Simulation summary

Compound, Symmetry, Case, Theory, Result
ScFe5, P6/mmm, +4.5% shear strain between [1-100] and [11-20], PBEsol+DMFT, maximum PM-phase persistent d-shell moment 1.571 Bohr magnetons; largest instantaneous d-shell magnetic moment 2.272 Bohr magnetons; quasi-particle mass in units of the bare band mass 3.600
Ca4RuO6 (calcium ruthenium oxide), "R-3c, rhombohedral", -0.8% [0001] uniaxial strain, PBEsol+DMFT, maximum PM-phase persistent d-shell moment 1.678 Bohr magnetons; largest instantaneous d-shell magnetic moment 2.042 Bohr magnetons
intermetallic Nb12MoW3, "I4/mmm, tetragonal", +1% equibiaxial strain in (001), PBEsol+DMFT, maximum PM-phase persistent d-shell moment 0.120 Bohr magnetons; largest instantaneous d-shell magnetic moment 1.767 Bohr magnetons; quasi-particle mass in units of the bare band mass 1.091
intermetallic FePt2Ga, "I4/mmm, tetragonal", +1% [001] uniaxial strain, PBEsol+DMFT, maximum PM-phase persistent d-shell moment 2.681 Bohr magnetons; largest instantaneous d-shell magnetic moment 2.841 Bohr magnetons
La2MnRu3As4 (lanthanum manganese ruthenium arsenide), "P-4m2, tetragonal", constrained to the La2MnCo3As4 lattice, PBEsol+DMFT, maximum PM-phase persistent d-shell moment 3.051 Bohr magnetons; largest instantaneous d-shell magnetic moment 3.328 Bohr magnetons
intermetallic PtNi, "Pmmn, orthorhombic", -1% [001] uniaxial strain, PBEsol+DMFT, maximum PM-phase persistent d-shell moment 0.341 Bohr magnetons; largest instantaneous d-shell magnetic moment 1.060 Bohr magnetons; quasi-particle mass in units of the bare band mass 1.695
intermetallic RhCo2Ir2Al5, "P4/mmm, tetragonal", constrained to the RhCo2Ni2Al5 lattice, PBEsol+DMFT, maximum PM-phase persistent d-shell moment 0.213 Bohr magnetons; largest instantaneous d-shell magnetic moment 1.319 Bohr magnetons; quasi-particle mass in units of the bare band mass 1.374
χ-Co3W, -, -2.4% equibiaxial strain in (0001), PBEsol+DMFT, maximum PM-phase persistent d-shell moment 0.200 Bohr magnetons; largest instantaneous d-shell magnetic moment 1.439 Bohr magnetons; quasi-particle mass in units of the bare band mass 1.474